TaNbSbO$_7$F in Amm2; DFT-PBEsol (remark: doubtful: the cell and its end members may not have kept one structure); energy of mixing ΔE$_{mix}$ (reference states: Nb$_2$SbO$_7$F and Ta$_2$SbO$_7$F, both in space group Cmmm) -0.038 meV per atom